Computed values

Cs2AgAs (space group Cmcm) was studied in r2SCAN, where its magnetization M equals 0.00 Bohr magnetons per atom.
WOBr3 (space group C2/m) was studied in r²SCAN+U+rVV10, where its magnetization M equals 0.00 Bohr magnetons per atom.
Within r²SCAN+rVV10, ClF (space group P2_1/c) is found to have a magnetization M of 0.00 Bohr magnetons per atom.
ScVCl4 (space group P2/c) was studied in r²SCAN+U+rVV10 (remark: the magnetic order is undecided), where its magnetization M equals 0.33 Bohr magnetons per atom.
Rb4LiCl5 (space group P4/m) was studied in r²SCAN+rVV10, where its magnetization M equals 0.00 Bohr magnetons per atom.
Co3ZnH (space group Pm-3m) was studied in r2SCAN, where its magnetization M equals 0.83 Bohr magnetons per atom.
Within PBEsol, MgCoH7 (space group C2/c) is found to have a magnetization M of 0.00 Bohr magnetons per atom.
Ra2AcBiO6 (space group R-3) was studied in r²SCANh, where its magnetization M equals 0.00 Bohr magnetons per atom.
Within r²SCAN+U, Ni4UO8 (space group C2/m) is found to have a magnetization M of 0.15 Bohr magnetons per atom.
Within r²SCAN+rVV10, Bi2AuO4Br (space group P4/mbm) is found to have a magnetization M of 0.00 Bohr magnetons per atom.
Within r2SCAN, UMn2 (space group C2/m) is found to have a magnetization M of 0.00 Bohr magnetons per atom.
LiGeSiN3 (space group Cc) was studied in r2SCAN, where its magnetization M equals 0.00 Bohr magnetons per atom.
Within r2SCAN, BaCeN2 (space group P63/mmc) is found to have a magnetization M of 0.00 Bohr magnetons per atom.
Ba2Fe2OTe2F2 (space group I4/mmm) was studied in r2SCAN, where its magnetization M equals 0.00 Bohr magnetons per atom.
Tl2V2HBr5 (space group Cm) was studied in r²SCAN+U+rVV10, where its magnetization M equals 0.00 Bohr magnetons per atom.
Within r2SCAN, RbOH (space group P2_12_12_1) is found to have a magnetization M of 0.00 Bohr magnetons per atom.
ScRe2 (space group P6_3/mmc) was studied in PBE, where its magnetization M equals 0.00 Bohr magnetons per atom.
Na3VO3Se (space group R3c) was studied in r2SCAN, where its magnetization M equals 0.00 Bohr magnetons per atom.
Ba2CoRuO6 (space group C2/m) was studied in r2SCAN, where its magnetization M equals 0.00 Bohr magnetons per atom.
LuTaO4 (space group I4_1/a) was studied in HSE06+D3, where its magnetization M equals 0.00 Bohr magnetons per atom.
Within PBE, NaMnCrS4 (space group Imma) is found to have a magnetization M of 0.86 Bohr magnetons per atom.
Within r²SCAN+U, CeNb2O6 (space group Pnma) (remark: the magnetic order is undecided) is found to have a magnetization M of 0.16 Bohr magnetons per atom.
Na3CaBiO5 (space group P-1) was studied in r2SCAN, where its magnetization M equals 0.00 Bohr magnetons per atom.
Within r²SCAN+U, CrMoO4 (space group Cmmm) is found to have a magnetization M of 0.67 Bohr magnetons per atom.